Calculated properties

- Ta (Im-3m, #229), boron atoms inserted at random interstitial positions, N_defects/N_sites = 6.0/100: PBEsol shortest distance from B to the nearest B 2.98 Å, shortest distance from B to the nearest Ta 2.07 Å, shortest distance from Ta to the nearest Ta 2.57 Å